Computed values

| crystal | symmetry | system | functional | remark | E_form [eV] |
|---|---|---|---|---|---|
| TiTaSi4 | Amm2 | neutral Si-on-Ti antisite, 30-atom cell, from the pure elements | DFT (LDA) | doubtful: it includes the strain energy of another functional's geometry | 3.84 |